LuGa(BO3)2 (R-3, no. 148), (10-14) slab
functional: r2SCAN meta-GGA
E_vac − E_VBM: 7.04 eV

GaSbTe (Pnma, no. 62), (001) slab
functional: r2SCAN meta-GGA
E_vac − E_VBM: 5.15 eV

calcium orthostannate (Pbca, no. 61), (001) slab
functional: r2SCAN meta-GGA
E_vac − E_VBM: 4.77 eV

KGa5Te8 (P2), (001) surface
functional: r2SCAN meta-GGA
E_vac − E_VBM: 3.14 eV

Cu2VTe2 (R-3m), (10-11) surface
functional: r2SCAN+rVV10
E_vac − E_VBM: 4.62 eV

K3CuSn2Si2 (Pmmn, no. 59), (010) slab
functional: r2SCAN meta-GGA
E_vac − E_VBM: 2.32 eV

Li4CuAgSb2 (I-42d, no. 122), (110) slab
functional: r2SCAN+rVV10
E_vac − E_VBM: 3.49 eV

KNbS2 (R3m, no. 160), (11-20) slab
functional: r2SCAN meta-GGA
E_vac − E_VBM: 2.39 eV

PbBi2Se4 (R-3m, no. 166), (0001) slab
functional: r2SCAN+rVV10
E_vac − E_VBM: 6.21 eV

CsAuSi2Cl6 (Pa-3, no. 205), (100) slab
functional: r2SCAN meta-GGA
E_vac − E_VBM: 6.50 eV

Li10Au3Zn4GaAl2As10 (C222, no. 21), (051) slab
functional: r2SCAN meta-GGA
E_vac − E_VBM: 4.18 eV

scandium niobate (I41, no. 80), (110) slab
functional: r2SCAN meta-GGA
E_vac − E_VBM: 7.75 eV